Calculated properties

Crystal & System & Method & Remark & Defect level (+1/0) above E$_{V}$ of 4H-SiC [eV] & Defect level (-1/-2) above E$_{V}$ of 4H-SiC [eV] \\
\hline
B≡Si3 in place of •C≡Si3 near the {0001} 4H-SiC–SiO$_{2}$ interface & 0.9 Å deep in 4H-SiC, interface 2, C-face (000-1) 4H-SiC/SiO$_{2}$ & TASK & one site in one model; one charge is only metastable; the same calculation in HSE06 missed its lab check & -0.02 & 3.56 \\